Simulation summary

* Al$_{4}$Sc$_{2}$GaInO$_{12}$ (P$\bar{1}$): RPBE (remark: doubtful: it includes the strain energy of another functional's geometry) energy relative to the composition-weighted average of InScAl$_{2}$O$_{6}$ and GaScAl$_{2}$O$_{6}$ in their P21/c forms 7.713 meV per atom
* PbTiO3 (Pmm2), N substituting for O (site 1 of 3), under +0.75% of biaxial strain in the (100) plane, 1 in 18: PBEsol net spin magnetisation per cell 0.938 μ_B
* Au$_{2}$Ti(001) slab (I4/mmm), 4.2-Å-thick slab: PBEsol net magnetic moment μ 0.3 μB per atom
* CdInAlO4 (R3m), Ga substituting for Al, 1 in 4: PBE lattice parameter along the a axis 3.379 Å, cell parameter along the c axis 27.30 Å, doped-site bond distance d$_{avg}$, averaged over the 5 nearest neighbours 1.989 Å, ΔV$_{atom}$/V$_{atom}$ 1.172 %